Calculated properties

At the PBE level, Si replacing Ga (Si_Ga) (site 2 of 3) in monoclinic Ga3AsP2 (P2_1) (1/12 substitution) (remark: doubtful: it includes the strain energy of another functional's geometry) shows a substitution energy E_sub of 1.22 eV.

At the WC level, a Rb dopant on a K site (19-fold site) in ordered KAg4Te1.5Se1.5 (Pmm2) (1 in every 4 substituted) (remark: doubtful: it includes the strain energy of another functional's geometry) shows a substitution energy E_sub of -0.05 eV.

According to PBE, Bi replacing Ge (Bi_Ge) in rhombohedral GeSb2Te4 (R-3m) (1/4 substitution) has a substitution energy E_sub of -0.37 eV.

At the PBE level, Cs replacing Ba (Cs_Ba) in tetragonal Ba2YCu3O8 (P4/mmm) (1/4 substitution) shows a substitution energy E_sub of 5.29 eV.

At the PBE+D3(BJ) level, Br replacing S (Br_S) (next to 2 Mo and 1 W) in orthorhombic NbW2MoS8 (Pmm2) (1/32 substitution) shows a substitution energy E_sub of 0.71 eV.

At the PBEsol level, Hf replacing Y (Hf_Y) in rhombohedral YRh3B (R-3m) (1/7 substitution) shows a substitution energy E_sub of -0.38 eV.

At the LDA level, C substituting for P in Ga2NP (P3m1) (1 in 9) (remark: doubtful: it includes the strain energy of another functional's geometry) shows a substitution energy E_sub of 1.27 eV.

At the LDA level, O substituting for C in rock-salt ZrC (Fm-3m) (1 in 16) (remark: doubtful: it includes the strain energy of another functional's geometry) shows a substitution energy E_sub of -5.15 eV.

At the PBEsol level, H replacing O (H_O) in tetragonal K2NiO2 (I4/mmm) (-1% biaxial strain in the (001) plane, 1/10 doping) shows a substitution energy E_sub of 3.18 eV.

According to PBE, N replacing C (N_C) (site 1 of 5) in monoclinic Ti2Si3C5 (Cm) (1/15 substitution) (remark: doubtful: it includes the strain energy of another functional's geometry) has a substitution energy E_sub of -1.91 eV.

At the PBEsol level, B substituting for Si in CuGa2SiN4 (P-6m2) (1 in 4) shows a substitution energy E_sub of 3.02 eV.

At the SCAN level, Bi replacing Ge (Bi_Ge) (4-fold site) in rhombohedral Ge5SiN8 (R-3m) (1/10 substitution) (remark: doubtful: it includes the strain energy of another functional's geometry) shows a substitution energy E_sub of 4.73 eV.

According to PBE, Ti replacing Hf (Ti_Hf) in orthorhombic HfVO4 (Cmmm) (1/4 substitution) (remark: doubtful: it includes the strain energy of another functional's geometry) has a substitution energy E_sub of 0.91 eV.

According to PET-OMAD-S (machine-learned potential), B replacing Ge (B_Ge) in cubic Si4GeC3 (P-43m) (1/4 substitution) has a substitution energy E_sub of -2.05 eV.

At the r2SCAN level, Ti replacing Nb (Ti_Nb) in trigonal Ta2NbC3 (P-3m1) (1/4 substitution) shows a substitution energy E_sub of -0.97 eV.

At the optB88-vdW level, Zn replacing Al (Zn_Al) (site 4 of 5) in trigonal WMoAl10 (P312) (1/30 substitution) (remark: doubtful: it includes the strain energy of another functional's geometry) shows a substitution energy E_sub of 0.54 eV.